DFT results

GdBaCl5 (space group C2/c) by r2SCAN+rVV10 (remark: the magnetic order is undecided) => net magnetic moment 1.00 μB per atom